SiH2F2 adsorbed on Si-terminated MnP-type RhSi(011) (axes b < a < c) / detailed balance with unit sticking on rev-vdW-DF2 (remark: this method missed its lab check on binding energies; some starts fell apart, so it may be short-lived) / log₁₀ of the desorption rate coefficient in s⁻¹ at 200 °C: 10.7 / log₁₀ of the desorption rate coefficient in s⁻¹ at 300 °C: 11.6 / log₁₀ of the desorption rate coefficient in s⁻¹ at 400 °C: 12.2
AlH2(acac) adsorbed on Mo(110), acac: acetylacetonate / detailed balance with unit sticking on rev-vdW-DF2 (remark: this method missed its lab check on binding energies; some starts fell apart, so it may be short-lived) / log₁₀ of the desorption rate coefficient in s⁻¹ at 200 °C: -18.1 / log₁₀ of the desorption rate coefficient in s⁻¹ at 300 °C: -11.5 / log₁₀ of the desorption rate coefficient in s⁻¹ at 400 °C: -6.9
BH2Cl adsorbed on Ir(111) / detailed balance with unit sticking on optB88-vdW//rev-vdW-DF2 (remark: the same calculation in rev-vdW-DF2 missed its lab check on binding energies) / log₁₀ of the desorption rate coefficient in s⁻¹ at 200 °C: -3.2 / log₁₀ of the desorption rate coefficient in s⁻¹ at 300 °C: 0.3 / log₁₀ of the desorption rate coefficient in s⁻¹ at 400 °C: 2.7
CoI2 adsorbed on Co(0001) / detailed balance with unit sticking on RPBE//rev-vdW-DF2 (remark: the same calculation in rev-vdW-DF2 missed its lab check on binding energies) / log₁₀ of the desorption rate coefficient in s⁻¹ at 200 °C: -8.7 / log₁₀ of the desorption rate coefficient in s⁻¹ at 300 °C: -4.2 / log₁₀ of the desorption rate coefficient in s⁻¹ at 400 °C: -1.1
SiCl3OCH(CH3)2 on the Si-terminated (021) facet of TiSi2 in the C49 structure (axis convention a < c < b) / detailed balance with unit sticking on r2SCAN+rVV10//rev-vdW-DF2 (remark: the same calculation in rev-vdW-DF2 missed its lab check on binding energies) / log₁₀ of the desorption rate coefficient in s⁻¹ at 200 °C: 11.8 / log₁₀ of the desorption rate coefficient in s⁻¹ at 300 °C: 12.7 / log₁₀ of the desorption rate coefficient in s⁻¹ at 400 °C: 13.2
Si-terminated MoSi2(10-11) slab (hexagonal bulk structure) with SiF3CH3 adsorbed / detailed balance with unit sticking on r2SCAN+rVV10//rev-vdW-DF2 (remark: the same calculation in rev-vdW-DF2 missed its lab check on binding energies) / log₁₀ of the desorption rate coefficient in s⁻¹ at 200 °C: 12.3 / log₁₀ of the desorption rate coefficient in s⁻¹ at 300 °C: 12.8 / log₁₀ of the desorption rate coefficient in s⁻¹ at 400 °C: 13.0
AlCl adsorbed on Al/Ir-terminated IrAl(110) / detailed balance with unit sticking on r2SCAN+rVV10//rev-vdW-DF2 (remark: the same calculation in rev-vdW-DF2 missed its lab check on binding energies) / log₁₀ of the desorption rate coefficient in s⁻¹ at 200 °C: -25.1 / log₁₀ of the desorption rate coefficient in s⁻¹ at 300 °C: -17.9 / log₁₀ of the desorption rate coefficient in s⁻¹ at 400 °C: -13.0
CH2CHCHO/Ni(111) adsorption system / detailed balance with unit sticking on rev-vdW-DF2 (remark: this method missed its lab check on binding energies) / log₁₀ of the desorption rate coefficient in s⁻¹ at 200 °C: -0.7 / log₁₀ of the desorption rate coefficient in s⁻¹ at 300 °C: 2.6 / log₁₀ of the desorption rate coefficient in s⁻¹ at 400 °C: 4.9
MoO2Cl2 adsorbate on Mo3Si(110), Si-terminated / detailed balance with unit sticking on rev-vdW-DF2 (remark: this method missed its lab check on binding energies) / log₁₀ of the desorption rate coefficient in s⁻¹ at 200 °C: -12.4 / log₁₀ of the desorption rate coefficient in s⁻¹ at 300 °C: -7.0 / log₁₀ of the desorption rate coefficient in s⁻¹ at 400 °C: -3.3
SiO adsorbate on CoSi2(111), Si-terminated / detailed balance with unit sticking on RPBE//rev-vdW-DF2 (remark: the same calculation in rev-vdW-DF2 missed its lab check on binding energies) / log₁₀ of the desorption rate coefficient in s⁻¹ at 200 °C: -3.2 / log₁₀ of the desorption rate coefficient in s⁻¹ at 300 °C: 0.3 / log₁₀ of the desorption rate coefficient in s⁻¹ at 400 °C: 2.7
cyclo[CH(CH2CH3)CH2CH2CH2CH2] adsorbed on Rh(111) / detailed balance with unit sticking on optB88-vdW//rev-vdW-DF2 (remark: the same calculation in rev-vdW-DF2 missed its lab check on binding energies) / log₁₀ of the desorption rate coefficient in s⁻¹ at 200 °C: 6.1 / log₁₀ of the desorption rate coefficient in s⁻¹ at 300 °C: 7.9 / log₁₀ of the desorption rate coefficient in s⁻¹ at 400 °C: 9.2
CH3NH2 adsorbed on the Al-terminated θ-CuAl2(001) surface / detailed balance with unit sticking on RPBE//rev-vdW-DF2 (remark: the same calculation in rev-vdW-DF2 missed its lab check on binding energies) / log₁₀ of the desorption rate coefficient in s⁻¹ at 200 °C: 10.7 / log₁₀ of the desorption rate coefficient in s⁻¹ at 300 °C: 11.6 / log₁₀ of the desorption rate coefficient in s⁻¹ at 400 °C: 12.3
CH3NCH2 adsorbed on the Si-terminated HfSi(210) surface (b < c < a) / detailed balance with unit sticking on RPBE//rev-vdW-DF2 (remark: the same calculation in rev-vdW-DF2 missed its lab check on binding energies) / log₁₀ of the desorption rate coefficient in s⁻¹ at 200 °C: 11.8 / log₁₀ of the desorption rate coefficient in s⁻¹ at 300 °C: 12.8 / log₁₀ of the desorption rate coefficient in s⁻¹ at 400 °C: 13.5
PF3 adsorbate on RuAl(100), Al-terminated / detailed balance with unit sticking on RPBE//rev-vdW-DF2 (remark: the same calculation in rev-vdW-DF2 missed its lab check on binding energies; an adsorbate has partly split; some starts fell apart, so it may be short-lived) / log₁₀ of the desorption rate coefficient in s⁻¹ at 200 °C: 2.8 / log₁₀ of the desorption rate coefficient in s⁻¹ at 300 °C: 5.1 / log₁₀ of the desorption rate coefficient in s⁻¹ at 400 °C: 6.6
ScBr3 adsorbed on the Al/Sc-terminated Al3Sc(111) surface / detailed balance with unit sticking on RPBE//rev-vdW-DF2 (remark: the same calculation in rev-vdW-DF2 missed its lab check on binding energies) / log₁₀ of the desorption rate coefficient in s⁻¹ at 200 °C: -2.5 / log₁₀ of the desorption rate coefficient in s⁻¹ at 300 °C: 0.9 / log₁₀ of the desorption rate coefficient in s⁻¹ at 400 °C: 3.3
NiCp(NO) adsorbed on Ni/Si-terminated NiSi(111) / detailed balance with unit sticking on r2SCAN+rVV10//rev-vdW-DF2 (remark: the same calculation in rev-vdW-DF2 missed its lab check on binding energies) / log₁₀ of the desorption rate coefficient in s⁻¹ at 200 °C: -16.7 / log₁₀ of the desorption rate coefficient in s⁻¹ at 300 °C: -10.8 / log₁₀ of the desorption rate coefficient in s⁻¹ at 400 °C: -6.6